Calculated properties

Formula; Case; Theory; Remark; Result
amorphous Ta2O5 film surface with an areal OH density of 4.7/nm²; "reaction C5H13O2Si* + H* → C3H8 + C2H6O2Si* at a full inhibitor layer of trimethoxy(propyl)silane (bound by Si(nPr)(OMe)3 + H* → SiC5H13O2* + CH4O; 1.6 per nm²), 1.27 nm² surface unit cell"; optB88-vdW//r2SCAN+rVV10; "r2SCAN+rVV10 missed its lab check on layers' densities and losses; one patch of a glass that a learned potential made; the slab has a lower form"; "activation barrier 1.83 eV; reaction energy (to the separated products) 0.57 eV"
hydroxylated (101) surface of α-cristobalite SiO2, 4.9 OH nm⁻², all single silanols; "reaction O-HfI3* + NH3 → O-HfI2(NH2)* + HI (co-reactant's ligand exchange; following O-H* + HfI4 → O-HfI3* + HI; the grafted Hf is bonded to one O and one OH of the surface), surface cell area 1.63 nm²"; HSE06-D3(BJ)//r2SCAN+rVV10; "r2SCAN+rVV10 missed its lab check on barriers; a lower path may exist"; "activation barrier (from the adsorbed state) 1.87 eV; transition-state energy (relative to the separated reactants) 0.67 eV; reverse barrier (from the adsorbed products) 0.36 eV; overall barrier (largest rise from any state to a later one, desorption included) 2.15 eV"
amorphous SiBCN with 8% H (modelled as Si28B24N54C8H10); reaction B-C + NH3 → B-NH2 + H-C of one molecule with one B-C bond, mean over 3 typical bonds; r2SCAN on r2SCAN+rVV10 geometries; "barely checked against measurements; the glass is a bond-switching model; this glass's gap and easiest reactions may be those of defects; probably about 0.2 eV too low, to judge by coupled cluster on molecules; at some sites it includes the molecule's move from another atom, where it may react more easily"; activation barrier (from the molecule's lowest state beside the bond) 2.63 eV
β-Si3N4(0001) with 6.0 OH and 6.0 NH per nm²; "reaction C4H12NSi* + H2 → C4H13NSi + H* at a full inhibitor layer of bis(dimethylamino)dimethylsilane (bound by SiMe2(NMe2)2 + H* → SiC4H12N* + C2H7N; 2.0 per nm²), 1.50 nm² cell"; ωB97M-V//r2SCAN+rVV10; "r2SCAN+rVV10 missed its lab check on layers' densities and losses; the slab has a lower form"; "activation barrier (from the adsorbed state) 2.70 eV; transition-state energy (relative to the separated reactants) 2.66 eV; reaction energy (from the separated reactants to the adsorbed products) 1.16 eV; reaction energy (from the separated reactants to the separated products) 1.79 eV; desorption energy of the gaseous product 0.63 eV"
Ge(001)-(2×1):H surface, apart from the reacting sites; reaction Si3H8(g) → Si2H5* + SiH3* (dissociative adsorption) at the two atoms of one dimer (bare Ge and bare Ge), surface cell area 2.56 nm²; rev-vdW-DF2//r2SCAN+rVV10; "r2SCAN+rVV10 missed its lab check on barriers; one fragment hasn't reached its own site"; "activation barrier (from the adsorbed state) 0.34 eV; transition-state energy (relative to the separated reactants) -0.14 eV; overall barrier (largest rise from any state to a later one) 0.34 eV"
bare C54-TiSi2(001) slab; "reaction hexyne → C6H9* + H* (by C-H scission; hexyne = 3-hexyne), 1.57 nm² surface unit cell"; r2SCAN+rVV10; "this method missed its lab check on barriers; the adsorbed molecule has a nearly broken bond; the slab has a lower form"; activation barrier (from the adsorbed state) 0.68 eV
fully CH3-capped Si(111) (1:1 ratio of CH3 to top-layer Si); etch step (*Si)3Si(CH3) + HF(g) → (*Si)2SiF(CH3) + *SiH (HF breaking the Si-Si back bond), 1.15 nm² supercell; rev-vdW-DF2//r2SCAN+rVV10; "r2SCAN+rVV10 missed its lab check on barriers; a lower path may exist"; "activation barrier (from the adsorbed state) 2.21 eV; transition-state energy (relative to the separated reactants) 2.08 eV; reverse barrier 1.91 eV"
bare TiN(100); reaction benzaldehyde → C7H5O* + H* (by C-H scission, on the surface's metal atoms), 1.16 nm² cell; optB88-vdW//r2SCAN+rVV10; r2SCAN+rVV10 missed its lab check on barriers; "activation barrier (from the adsorbed state) 1.83 eV; transition-state energy (relative to the separated reactants) -0.23 eV"